DFT-r2SCAN gives GdIn3 [Pm-3m] a largest atomic magnetic moment of 7.22 μ_B, a magnetization of 0.00 T and an absolute value of the spin polarization at EF of 0.00 %. DFT-r2SCAN gives the (40-41) surface of HfZr3 [P6/mmm] a vacuum work function of 3.2 eV. DFT-r2SCAN predicts that Zr4Cu3 (001) [I4/mmm] (remark: on the Zr side of (001), next to Zr) has a DFT-r2SCAN energy of side-by-side H2O dissociation products of -3.37 eV. r2SCAN+rVV10 gives Bi3InSe6 [R3m] a volume of 28 Å³/atom. GW (G₀W₀@r2SCAN) gives Mg2ZnTe3 [Cc] (start: r²SCAN) a calculated band gap of 3.5 eV. DFT-r2SCAN predicts that Ca2AgSi3 [Fmmm] has a shear modulus of 49 GPa and a Young's modulus E of 119 GPa. DFT-r2SCAN predicts that Pt3SnBi5 (013) [P2/m] has a surface energy per unit area of 0.7 J/m2. DFT-HSE06 predicts that SnB2O3F2 [P31m] has a calculated minimum direct band gap of 6.01 eV. DFT-r2SCAN gives LaAu2Al2 [P4/nmm] a formation enthalpy of -0.8 eV/atom. DFT-r2SCAN gives ScRhO3 [Pnma] a formation enthalpy of -2.4 eV/atom. RPBE gives TaGe (110) [Pnma] (slab: large) a DFT-RPBE adsorption energy E_ads of H of -0.231 eV. DFT-PBEsol gives Ag2HgSiSe4 [I-42m] a density ρ of 6.28 g/cc, a signed distance to the hull of all other phases (positive above) of 17 meV/atom and a density of states at the Fermi level of 0.00 per eV per atom. r2SCAN+rVV10 gives ZnTeF6 [R-3] a shear modulus of 22 GPa and a Young's modulus E of 53 GPa. GW (G₀W₀@r2SCAN) predicts that ScAl3N4 [Cm] has a calculated band gap of 5.4 eV. DFT-HSE06 predicts that BaPbBi4Nb4O18 [Amm2] has a calculated band gap of 2.8 eV. DFT-r2SCAN gives interstitial He in Ti4GaN2 [Cmcm] an interstitial helium binding energy of -3.41 eV, a volume occupied by a single inserted He atom of 3.6 Å³ and a M_tot(host cell + one He atom) − M_tot(host cell) of 0.00 μ_B.